DFT results

formula; symmetry; method; N(E) within ~0.4 eV of E_F [states/eV per atom]
AlGaNP; R3m; r2SCAN meta-GGA; 0.108